r²SCAN predicts that Ir6Si4Zr (P-6m2) has a volume-normalised absorption cross-section of a small spherical particle in water over 400–700 nm of 10 μm²/μm³ and a volume-normalised absorption cross-section of a small spherical particle in water over 700–1350 nm of 4.3 μm²/μm³.